Relaxed structures from a DFT study of the gas-phase ligand exchange MoHCl3 + SiH4 → MoH2Cl2 + SiH3Cl

They can include metastable forms and fragments. Learned potentials proposed many of the starting structures.

The reactants' complex (3 Cl, 5 H, 1 Mo and 1 Si atoms, triplet), relaxed in ωB97X-D3(BJ):
10
pbc="F F F"
Mo 0.817 0.939 0.931
Cl -0.973 2.255 0.715
Cl 1.044 -0.282 2.781
Cl 2.101 0.489 -0.844
H 1.794 2.155 1.472
Si -0.958 -1.11 -1.045
H -2.327 -1.662 -0.907
H -0.969 0.128 -1.851
H -0.026 -2.116 -1.6
H -0.503 -0.796 0.347
